{"compound": "SrCaBr3Cl", "space_group": "R3m, #160", "method": "MACE-MPA-0 (machine-learned potential)", "remark": "doubtful: the cell and its end members may not have kept one structure", "ΔH_mix relative to SrCaCl4 (R-3m) and SrCaBr4 (R-3m) [meV per atom]": 8.600}